Computed values

Within PBE0-D3(BJ)//ωB97X-D3(BJ), the gas-phase dissociative ionization e⁻ + AsCl2(OEt) → AsCl2⁺ + OEt + 2 e⁻ (remark: not checked against measurements; a structure keeps a stray imaginary mode) is found to have a reaction threshold energy from thermochemistry at 0 K of 11.66 eV.
The reaction HBr(g) → HBr(surface, split or whole) on HBr-adsorbed a-HfO2 (2.5 HBr/nm², initially bare surface) (1.20 nm² surface cell) was studied in RPBE//r2SCAN+rVV10 (remark: not checked against measurements; a rebuilt layer, which a real surface needn't reach; one patch of a glass that a learned potential made), where its average ΔE of reaction over the coverage range from zero to the present coverage equals -1.17 eV and its incremental reaction energy, averaged from 0.8 per nm² up to this coverage equals -0.85 eV.